## TaCu5 [P4/mmm], (110) surface, 3.8 Å thick
HSE06 results
density of states within about 0.2 eV of the Fermi level: 0.518 states/eV per atom

## TiWCu [P4/nmm], (100) surface, 7.8 Å thick
LDA results
density of states within about 0.2 eV of the Fermi level: 0.996 states/eV per atom

## Pd2Ni6N, (111) film, ≈8-Å-thick layer with the outermost Ni substituted by Co, indices in the ordered crystal's lattice basis
LDA results
density of states within about 0.2 eV of the Fermi level: 1.623 states/eV per atom
spin polarisation near the Fermi level: -46.24 %
largest spin moment on one atom: 1.481 μB

## Y6Rh5Pd [Cmmm], (010) surface, 14.4 Å thick
vdW-DF3-opt2 results
density of states within about 0.2 eV of the Fermi level: 0.562 states/eV per atom

## YScPt2 [Fm-3m], (110) surface, 4.8 Å thick
PBEsol results
remark: doubtful
density of states within about 0.2 eV of the Fermi level: 0.773 states/eV per atom

## In5N2P2Sb [I-4m2], (100) surface, 5.9 Å thick
r2SCAN results
density of states within about 0.2 eV of the Fermi level: 0.117 states/eV per atom

## Ag2BrCl3 [Pm], sheet, N = 2 layers
v2-sregTM results
density of states within about 0.2 eV of the Fermi level: 0.769 states/eV per atom

## SnSbTe3 [P21/m], sheet, 1-layer-thick film
HSE06 results
density of states within about 0.2 eV of the Fermi level: 0.368 states/eV per atom